GW (G₀W₀@PBE) gives WMoTe4 in P-6m2 a calculated E_gap of 1.08 eV.
EAM (force field) predicts that Ta2Mo in Fmmm (remark: without LO-TO splitting) has a highest Γ-point phonon frequency of 208 1/cm.